{"compound": "Ca1 Si1 Zn1", "space_group": "P63/mmc", "method": "r2SCAN", "imaginary part of the interband dielectric function at 3 eV": 9.2, "imaginary part of the interband dielectric function at 5 eV": 7.8}
{"compound": "Ti2PtGa", "space_group": "P4/mmm", "method": "r2SCAN", "imaginary part of the interband dielectric function at 3 eV": 12, "imaginary part of the interband dielectric function at 5 eV": 12}